{"compound": "KTbMo2O8", "space_group": "Pbcn, No. 60", "method": "DFT-r2SCAN", "hole effective mass along [001] [mₑ]": 2.1, "hole effective mass along the a axis [mₑ]": 3.2}
{"compound": "InNb2F11", "space_group": "Ibam, No. 72", "method": "DFT-r2SCAN", "hole effective mass along [001] [mₑ]": 2.1, "hole effective mass along b [mₑ]": 6.8, "hole effective mass along the a axis [mₑ]": 12}
{"compound": "CuGaO2", "space_group": "Pna21", "method": "DFT-r2SCAN", "hole effective mass along [001] [mₑ]": 11, "hole effective mass along b [mₑ]": 12, "hole effective mass along the a axis [mₑ]": 34}
{"compound": "Li2Mn3F8", "space_group": "P-1", "method": "r2SCAN+U", "hole effective mass at 10 degrees from the direction perpendicular to the ab plane [mₑ]": 7.8, "m* of holes at 19° from the normal to (100) [mₑ]": 32}
{"compound": "BaTa2O6", "space_group": "Pbam", "method": "DFT-r2SCAN", "hole effective mass along [001] [mₑ]": 1.1, "hole effective mass along b [mₑ]": 4.0, "hole effective mass along the a axis [mₑ]": 6.7}
{"compound": "KLiPtBr6", "space_group": "P312, No. 149", "method": "r2SCAN+rVV10", "basal-plane hole effective mass [mₑ]": 4.7, "hole effective mass along [001] [mₑ]": 2.3}
{"compound": "Li2ScTiO4", "space_group": "Imm2", "method": "r2SCAN+U", "hole effective mass along b [mₑ]": 9.6, "hole effective mass along [001] [mₑ]": 10, "hole effective mass along the a axis [mₑ]": 44}
{"compound": "RbPaOS2", "space_group": "P21/m, No. 11", "method": "r2SCAN+rVV10", "effective hole mass 7° away from the [101] direction [mₑ]": 2.5, "hole effective mass along b [mₑ]": 3.6, "effective hole mass 15° away from the [10−1] direction [mₑ]": 15}
{"compound": "CsBi3Se5", "space_group": "Pnma, No. 62", "method": "r2SCAN+rVV10", "hole effective mass along b [mₑ]": 1.4, "hole effective mass along [001] [mₑ]": 1.9, "hole effective mass along the a axis [mₑ]": 5.2}
{"compound": "TlCuPO4", "space_group": "C2/c", "method": "DFT-r2SCAN", "effective hole mass 9° away from the [101] direction [mₑ]": 2.1, "hole effective mass along b [mₑ]": 4.9, "mh* (27° from a) [mₑ]": 9.7}
{"compound": "C8H12N2O8Zn", "space_group": "P21/c, No. 14", "method": "r2SCAN+rVV10", "hole effective mass along b [mₑ]": 8.9, "hole effective mass at 4° from the c axis [mₑ]": 12}
{"compound": "Rb3La2YS6", "space_group": "C2/m, No. 12", "method": "r2SCAN+rVV10", "hole effective mass along the a axis [mₑ]": 0.99, "hole effective mass along b [mₑ]": 1.0, "effective hole mass along the ab-plane normal [mₑ]": 4.2}
{"compound": "C7H11N3O4", "space_group": "P21", "method": "r2SCAN+rVV10", "hole effective mass along the a axis [mₑ]": 4.3, "hole effective mass along b [mₑ]": 4.3}
{"compound": "MgPd2F8", "space_group": "C2/m, No. 12", "method": "DFT-r2SCAN", "hole effective mass along b [mₑ]": 3.8, "hole effective mass along the a axis [mₑ]": 4.2, "effective hole mass along the ab-plane normal [mₑ]": 12}
{"compound": "Cs5CrCl8", "space_group": "Cmmm", "method": "r2SCAN+U+rVV10", "hole effective mass along [001] [mₑ]": 3.5, "hole effective mass along b [mₑ]": 12, "hole effective mass along the a axis [mₑ]": 27}
{"compound": "CsRbTiS3", "space_group": "C2/m, No. 12", "method": "r2SCAN+rVV10", "mh* (5° from a) [mₑ]": 3.4, "hole effective mass along b [mₑ]": 21, "hole effective mass at 5 degrees from the direction perpendicular to the ab plane [mₑ]": 25}